Computed values

compound; symmetry; case; functional; remark; e²qQ/h for ⁶⁹Ga [MHz]; N↑ − N↓ in the atom's Voronoi cell [electrons]
wurtzite gallium(III) nitride; P63mc; Mn_Ga–V_Ga, charge 0, spin 5/2, about Cs symmetry, nucleus: Ga with 4 N at 1.95 Å, 3.19 Å from the atom with the most spin, mean of 2 alike; r2SCAN on HSE06 geometries; may be spin-contaminated; -2.17; 0.008